crystal; space group; functional; ρ_calc [g/cm3]; energy above the lowest-energy combination of other phases [meV per atom]; atomisation energy per atom [eV per atom]; DOS at the Fermi level [per eV per atom]
B3 C13 Cs2; Pmm2, #25; DFT-r2SCAN; 2.76; 31; 6.73; 0.17